| Crystal | Space group | System | Functional | Remark | Result | experimental value |
|---|---|---|---|---|---|---|
| BaCaWO3F4 | Cc | - | DFT (PBEsol) | doubtful: the cell and its end members may not have kept one structure | excess enthalpy over a mechanical mixture of Cc Ba2WO3F4 and Cc Ca2WO3F4 -13.98 meV per atom | - |
| gallium sulfide GaS2 | P-1 | sheet, 2 monolayers | HISS | - | EA 3.42 eV | - |
| Mo-Cu-Al compound Mo3Cu4Al4 | Cm | neutral Al-on-Mo antisite defect (site 3 of 3), 33-site supercell | DFT (r2SCAN) | - | maximum change in position of a host atom 0.196 Å | - |
| AlB2-type molybdenum diboride | - | Nb substituting for Mo, Nb doping level: 25% | DFT (PBEsol) | - | average DOS within approximately ±0.4 eV of the Fermi level 0.436 states/eV per atom | - |
| Ta5CN4 | P-6m2 | W substituting for Ta (site 3 of 3), W doping level: 5% | DFT (PBEsol) | - | average DOS within approximately ±0.4 eV of the Fermi level 0.227 states/eV per atom | - |
| PtPdTe2Se2 | Pc | Br substituting for Te (next to 1 Pd, 2 Pt and 1 Se), substituted fraction x = 1/8 | DFT (PBEsol) | - | cell length a 6.350 Å; b 6.344 Å; unit-cell edge length c 6.366 Å; ⟨d⟩ from the doped site to its 4 NNs 2.827 Å; ΔV_atom/V_atom -0.117 % | - |
| BeZn3Te4 | P-4m2 | Sb substituting for Te (next to 2 Be and 2 Zn), 1 in 16 | hybrid DFT (HSE06) | - | calculated widest band gap in the vicinity of the Fermi level 2.236 eV; calculated energy gap between occupied and unoccupied states 0.000 eV | - |
| Cd4S3Se | Pmn2_1 | - | DFT (r2SCAN) | - | cell length a 8.413 Å; b 7.286 Å; unit-cell edge length c 6.843 Å | - |
| zero-dimensional perovskite tetracesium lead hexabromide | R-3c | Ga substituting for Pb, substituted fraction x = 1/4 | hybrid DFT (HSE06) | - | cell length a 13.91 Å; unit-cell edge length c 17.43 Å; ⟨d⟩ from the doped site to its 6 NNs 2.820 Å; ΔV_atom/V_atom -1.194 % | - |
| HgZn4S3Te2 | R3m | (11-20) surface, 6.1 Å film | OFR2 | - | calculated lowest direct bandgap 1.793 eV | - |
| MgRuNiGa | F-43m | - | HISS | - | calculated band-gap energy 0.00 eV | - |
| potassium calcium bromide | R-3 | (10-11)-oriented surface, 12.5 Å thick | hybrid DFT (HSE06) | - | mean distance to the closest neighbouring atom 2.924 Å; slab thickness d between the centres of the outermost atoms 12.18 Å; closest atom–atom distance 2.746 Å | - |
| GaBP2 | P3m1 | Si substituting for B (site 2 of 2), substituted fraction x = 1/8 | DFT (PBEsol) | - | energy of substitution 0.20 eV | - |
| double perovskite MgLa2GeO6 | - | Ba substituting for La, substituted fraction x = 1/6 | DFT (PBEsol) | doubtful: the moment doesn't fit the electron count, so bands are partly filled on this k-mesh | calculated widest band gap in the vicinity of the Fermi level 4.349 eV; calculated energy gap between occupied and unoccupied states 0.000 eV | - |
| Ta3MoN4 | P2/m | (110) surface, 7.5 Å film | hybrid DFT (HSE06) | - | average DOS within approximately ±0.2 eV of the Fermi level 0.389 states/eV per atom | - |
| Rh-Co compound Rh4Co | C2/m | - | SevenNet-l3i5 (machine-learned potential) | - | frequency of the lowest Γ-point optical mode (negative values denote imaginary frequencies) 113.3 1/cm | - |
| Sc6SeS5 | C2/m | (010) surface, 16.5 Å film | SevenNet-l3i5 (machine-learned potential) | - | surface energy σ 1.03 J m-2 | - |
| sodium nickel oxide | Pmmn | - | DFT (r2SCAN) | - | cell length a 2.789 Å; b 4.478 Å; unit-cell edge length c 6.236 Å; calculated density 4.847 g/cm3; mean distance to the closest neighbouring atom 1.971 Å; closest atom–atom distance 1.868 Å | NaNiO2 (monoclinic low-temperature form, C2/m): density = 4.72 g/cm³ |
| TiNb2Pt | P42/mmc | - | DFT (r2SCAN) | - | cell length a 5.130 Å; unit-cell edge length c 5.120 Å | - |
| PdSnSe4 | - | neutral Se vacancy (next to 2 Pd and 1 Sn) in a sheet, 36-atom cell | DFT (PBEsol) | - | EA 5.21 eV | - |
| GeSiN2O | Cc | (010)-oriented surface, 5.6 Å thick | DFT (PBEsol) | - | surface energy σ 1.89 J m-2 | - |
| BaLa3 | - | (11-20) film, about 11 Å thick, with Sr for the outermost Ba | DFT (PBEsol) | - | mean distance to the closest neighbouring atom 3.534 Å; thickness d from the bottommost to the topmost atom 10.65 Å; distance from a substituent to the closest unsubstituted atom of the slab 3.934 Å | - |
| In-Bi compound In4Bi3 | R-3 | neutral C at an interstitial site, supercell size: 28 atoms, chemical potential limit: In-rich | PET-MAD-S 1.6 (machine-learned potential) | - | defect formation energy 2.64 eV | - |
| Nb5Te4 | I4/m | (101) surface, 3.4 Å film | DFT (LDA) | - | average DOS within approximately ±0.2 eV of the Fermi level 0.588 states/eV per atom | - |